| compound | space group | functional | volume [Å³/atom] |
|---|---|---|---|
| CdMgSTe | P3m1 | DFT (r2SCAN) | 29 |